First-principles data

Within GGA-PBE, neutral interstitial phosphorus in copper thiophosphate (#31) (32-atom simulation cell) is found to have a cell spin magnetic moment of 0.993 Bohr magnetons and a highest spin magnetic moment among all atomic sites of 0.122 Bohr magnetons.
The (110) surface plane of cubic cadmium fluoride (slab thickness = 9.5 Å) was studied in LDA, where its ionisation energy equals 7.73 eV. As measured, CdF2 (Fm-3m) has an ionisation energy of 11.7 eV (photoemission threshold, Ar-sputtered and annealed surface, UPS).
The (001) surface plane of B20 PtAl (slab thickness = 7.4 Å) was studied in GGA-PBE, where its work function Φ equals 4.55 eV.
Within r²SCAN, Ba3CaTi4O12 (#229) is found to have a bulk modulus B_0 of 184 GPa.
tetragonal cesium superoxide (#139) was studied in GGA-PBEsol, where its length of lattice vector a equals 4.323 Å, its c lattice constant equals 7.143 Å, its D_calc equals 4.102 g/cm3, its average nearest-neighbor distance equals 1.860 Å and its smallest interatomic separation equals 1.339 Å. In the lab, it shows a = 6.29 Å (CaC2 type, larger face-centred tetragonal cell) and a density of 3.77 g/cm³ (292 K, pycnometry in toluene).
Within GGA-PBEsol, a neutral interstitial hydrogen atom in ScZn12 (#12) (26-atom simulation cell) is found to have a density of states within about 0.4 eV of the Fermi energy of 0.218 states/eV per atom.
The (110) surface plane of Ni3Sn4 (#12) (slab thickness = 11.4 Å) was studied in optB88-vdW, where its density of states within about 0.2 eV of the Fermi energy equals 0.668 states/eV per atom.
AgPtCu (P3m1) was studied in GGA-PBEsol, where its length of lattice vector a equals 2.737 Å and its c lattice constant equals 6.639 Å.
Within PET-MAD-S 1.6 (machine-learned potential), the (110) surface plane of tetra-auricupride (AuCu) (slab thickness = 4.0 Å) is found to have a γ_surf of 1.29 J m⁻².
Within RPBE, a substitutional gallium impurity at the silicon site (site 3 of 5) in GeSi5N8 (#6) (1-in-10 replacement) (remark: doubtful: it includes the strain energy of another functional's geometry) is found to have a ΔE_sub of 3.02 eV.
Within PBE+D3(BJ), a substitutional gallium impurity at the platinum site (next to 6 Se) in Pt3S2Se4 (#164) (1-in-12 replacement) is found to have a density of states within about 0.4 eV of the Fermi energy of 0.201 states/eV per atom.
The (110) surface plane of FeCo4 (#139) (slab thickness = 3.5 Å) was studied in GGA-PBEsol, where its average nearest-neighbor distance equals 2.338 Å, its vertical distance between the film's topmost and bottommost nuclei equals 1.866 Å and its smallest interatomic separation equals 2.315 Å.
The (100) surface plane of Li3Ga2AlO6 (#12) (slab thickness = 8.6 Å) was studied in HSE06@PBE, where its EA equals 2.64 eV.
The (100) surface plane of TaNbC2 (#12) (slab thickness = 11.1 Å) was studied in GGA-PBE, where its density of states within about 0.2 eV of the Fermi energy equals 0.362 states/eV per atom.
Within GGA-PBE, a substitutional vanadium impurity at the zinc site in Mg2CdZnTe4 (#156) (1-in-4 replacement) (remark: doubtful) is found to have a cell spin magnetic moment of 3 Bohr magnetons and a highest spin magnetic moment among all atomic sites of 2.408 Bohr magnetons.
Within GGA-PBEsol, the (110) surface plane of schiavinatoite (BNbO4) (slab thickness = 8.8 Å) is found to have an average nearest-neighbor distance of 1.569 Å, a vertical distance between the film's topmost and bottommost nuclei of 8.367 Å and a smallest interatomic separation of 1.458 Å.
Within MEAM (force field), CoCu2 (#139) is found to have an arithmetic mean of the Voigt and Reuss shear moduli of 61.94 GPa, a Hill-averaged Young's modulus of 164.5 GPa, an elastic tensor component C11 of 254.5 GPa, an elastic tensor component C12 of 81.36 GPa, an elastic tensor component C13 of 136.5 GPa and an elastic tensor component C33 of 216.1 GPa.
The (11-20) surface plane of HfTiC2 (#166) (slab thickness = 6.4 Å) was studied in MACE-MPA-0 (machine-learned potential), where its γ_surf equals 3.15 J m⁻².
Within PBE+D3(BJ), Ge2AsP (Cm) is found to have a theoretical direct band gap of 0.333 eV.
Within r2SCAN+D3(BJ), an atomically thin sheet of Ga2AsI (#8) (2L) is found to have a cleavage energy of 0.27 J m⁻².
In3PAs2 (#44) was studied in GFN1-xTB (tight binding), where its arithmetic mean of the Voigt and Reuss shear moduli equals 17.28 GPa, its Hill-averaged Young's modulus equals 47.12 GPa, its Γ-point frequency of the computational cell's topmost phonon branch equals 326.2 1/cm, its Poisson's ratio ν_H in the Hill approximation equals 0.363, its Vickers hardness (empirical model) equals 2.610 GPa and its polycrystalline longitudinal sound velocity equals 3.904 km/s.
The (110) surface of rock-salt PbSe (Fm-3m) (8.6 Å film) was studied in r2SCAN+rVV10 (remark: doubtful: it includes the strain energy of another functional's geometry), where its γ_surf equals 0.45 J m⁻².
A sheet of SnHfO3 was studied in r²SCAN, where its EA equals 1.86 eV.
Within GGA-PBE, a substitutional iridium impurity at the cobalt site in CsCl-type cobalt monosilicide (#221) (1-in-16 replacement) is found to have a density of states within about 0.4 eV of the Fermi energy of 0.662 states/eV per atom, a spin polarization around the Fermi energy of -34.41 %, a cell spin magnetic moment of 8.576 Bohr magnetons and a highest spin magnetic moment among all atomic sites of 0.667 Bohr magnetons.